Simulation summary

| Compound | Space group | Functional | GaB<sub>4</sub>As<sub>5</sub>–GaIn<sub>4</sub>As<sub>5</sub> mixing energy (Cm endmembers as reference) [meV/atom] |
|---|---|---|---|
| GaInB<sub>3</sub>As<sub>5</sub> | Cm | HSE06 | 127.6 |